First-principles data

With HSE06 with spin–orbit coupling, we obtain for Cu2CdSnTe2S2 (Fmm2) a undoped carriers of each sign (300 K) of 1.4e+14 per cm³, a undoped carriers of each sign (600 K) of 9.2e+16 per cm³ and a undoped carriers of each sign (900 K) of 1.3e+18 per cm³.